{"compound": "Tl2ICl", "space_group": "#38", "system": "biaxially strained by -1% in the (001) plane", "method": "rVV10", "strain normal to the (001) plane [%]": 0.502}
{"compound": "Co4N", "space_group": "#221", "system": "biaxially strained by +2.4% in the (001) plane", "method": "rVV10", "volume [Å³/atom]": 10.9}
{"compound": "Zn3Hg4Se2Te5", "space_group": "#160", "system": "biaxially strained by +2.4% in the (11-20) plane", "method": "optB88-vdW", "theoretical band gap [eV]": 0.00}
{"compound": "SrBa", "space_group": "#59", "method": "PET-OMAD-S (machine-learned potential)", "volume [Å³/atom]": 55.3}
{"compound": "Rb2NaCdF6", "space_group": "Fm-3m", "method": "PBEsol", "longitudinal speed of sound in a polycrystal [km/s]": 3.836, "transverse speed of sound in a polycrystal [km/s]": 2.049, "elastic Debye temperature [K]": 267.4}
{"compound": "Ba2FeO2F2", "space_group": "I4/mmm", "system": "on the lattice of Sr2FeO2F2", "method": "r2SCAN", "net moment [μB/atom]": 0.53}
{"compound": "ZnAu3Hf2", "space_group": "#99", "method": "OFR2", "volume [Å³/atom]": 17.7}
{"compound": "SrAlZn2Si2", "space_group": "P-3m1", "system": "on the lattice of SrMgZn2Si2", "method": "r2SCAN", "theoretical band gap [eV]": 0.00}
{"compound": "Hf3SiC", "space_group": "Pm-3m", "method": "PBEsol", "remark": "without LO-TO splitting", "top optical phonon [cm-1]": 612}
{"compound": "Pb4As2ClBr", "space_group": "#10", "method": "PBEsol", "energy of formation [eV/atom]": -0.44}
{"compound": "Ba2AuAs", "space_group": "Fm-3m", "method": "HSE06", "theoretical smallest direct gap [eV]": 1.254}
{"compound": "AlAg8", "space_group": "#139", "method": "SevenNet-l3i5 (machine-learned potential)", "lowest optical phonon at the zone centre (negative if imaginary) [cm⁻¹]": 74.83}
{"compound": "Pb4SSeTe2", "space_group": "#166", "method": "PBEsol", "energy of formation [eV/atom]": -0.45}
{"compound": "ZnHg3CdS5", "space_group": "#160", "system": "external pressure of 0.5 GPa", "method": "r2SCAN", "lowest optical phonon at the zone centre (negative if imaginary) [cm⁻¹]": 17.45}
{"compound": "α-Sn", "space_group": "#227", "system": "biaxially strained by -1.2% in the (001) plane", "method": "r²SCAN+rVV10", "density of states within about 0.2 eV of the Fermi level [states/eV per atom]": 0.026, "energy relative to the unstrained cell [meV/atom]": 2.405, "mean in-plane stress, positive in tension [GPa]": -0.863}
{"compound": "Ga3Au2Ca", "space_group": "#191", "method": "WC", "theoretical band gap [eV]": 0.00}
{"compound": "AlB4N5", "space_group": "#160", "system": "external pressure of 15 GPa", "method": "PBEsol", "volume [Å³/atom]": 6.5}
{"compound": "RuCo2Al3", "space_group": "P4/mmm", "method": "MS1", "density of states within about 0.2 eV of the Fermi level [states/eV per atom]": 0.273}
{"compound": "BiCu3S4", "space_group": "#215", "method": "HSE06", "bulk modulus [GPa]": 70}
{"compound": "gamma′-Co3Ta", "method": "r2SCAN", "density of states within about 0.2 eV of the Fermi level [states/eV per atom]": 0.690, "mean Fermi velocity [10⁵ m/s]": 3.000}
{"compound": "YCa2S3", "space_group": "#164", "method": "PET-OMat-S (machine-learned potential)", "energy of formation [eV/atom]": -2.10}
{"compound": "Zn5Se3STe", "space_group": "#8", "system": "biaxially strained by +2% in the (001) plane", "method": "evGW0@r²SCAN", "theoretical band gap [eV]": 2.46}
{"compound": "GaMo6Ge", "space_group": "#200", "method": "TM", "density of states within about 0.4 eV of the Fermi level [states/eV per atom]": 0.467, "energy of mixing from Mo3Ge and Mo3Ga in the Pm-3n structure [meV/atom]": -8.144}
{"compound": "Ca2GeSe3", "space_group": "#164", "method": "DSH", "theoretical smallest direct gap [eV]": 2.359}
{"compound": "Nb2Ta2Hf", "space_group": "#2", "method": "r2SCAN", "volume [Å³/atom]": 18.8}
{"compound": "Li4OBr2", "space_group": "#139", "method": "PBEsol+D3", "lowest optical phonon at the zone centre (negative if imaginary) [cm⁻¹]": 92.52}
{"compound": "Rh5W", "space_group": "#189", "method": "r2SCAN", "energy of formation [eV/atom]": -0.18}
{"compound": "SnGe5Si2", "space_group": "#25", "method": "PBEsol", "density of states within about 0.2 eV of the Fermi level [states/eV per atom]": 0.020}
{"compound": "ferroelectric TaLiO3", "system": "biaxially strained by -1.6% in the (10-10) plane", "method": "PBEsol", "lowest optical phonon at the zone centre (negative if imaginary) [cm⁻¹]": 140.8, "mean electronic relative permittivity": 5.127, "long-wavelength refractive index (mean over directions)": 2.264, "lab value": "unstrained TaLiO3 (R3c): electronic permittivity 4.53 (single crystal, along c, 300 K, infrared reflectivity fit); unstrained TaLiO3 (trigonal, R3c): refractive index 2.176 (at 633 nm)"}
{"compound": "Sn3Ge2SiN8", "space_group": "#160", "method": "LDA", "volume [Å³/atom]": 11.0}
{"compound": "PbLi2GeS4", "space_group": "#121", "method": "PBEsol", "energy of formation [eV/atom]": -0.85}
{"compound": "AuK5Sb2", "space_group": "#166", "method": "PBEsol", "remark": "doubtful", "static permittivity": 14.6}